Q: What does HSE06 give for Ca2Mg3Zn (R-3m)?
A: The DOS within ~0.4 eV of EF is 0.536 states/eV per atom.

Task: estimate the HISS result for SrCu3Ge2 (#194).
Answer: DOS within ~0.4 eV of EF 0.318 states/eV per atom

Q: What does HSE06 give for In incorporated on the Si sublattice in Mo4C3Si (#25) (1 in 4)?
A: The DOS within ~0.4 eV of EF is 0.280 states/eV per atom.

Q: What does r²SCAN give for a neutral Co-on-Fe antisite (next to 1 Co and 11 Ni) in Fe3CoNi8 (Cmmm) (24-atom cell)?
A: The DOS within ~0.4 eV of EF is 0.632 states/eV per atom, the spin polarisation near the Fermi level is -56.95 %, the total spin moment per cell is 32.46 μ_B and the highest spin magnetic moment among all atomic sites is 3.153 μ_B.

Q: What does HSE06 give for Ag incorporated on the In sublattice in fluorite-type AuIn2 (12.5% Ag)?
A: The DOS within ~0.4 eV of EF is 0.330 states/eV per atom.

Task: estimate the PBEsol result for Mn2Fe3 (#123) (remark: doubtful: the cells may be in different spin or electronic states, so their differences needn't come from the stated change).
Answer: DOS within ~0.4 eV of EF 1.223 states/eV per atom, spin polarisation near the Fermi level 19.10 % and highest spin magnetic moment among all atomic sites 1.457 μ_B

Task: estimate the r2SCAN+rVV10 result for a neutral Al-on-Zn antisite in Pt5ZnAl2 (Cmmm) (32-atom cell).
Answer: DOS within ~0.4 eV of EF 0.185 states/eV per atom

Task: estimate the HSE06 result for Mg incorporated on the Ag sublattice in SrAg3Al2 (#191) (1 in 18).
Answer: DOS within ~0.4 eV of EF 0.370 states/eV per atom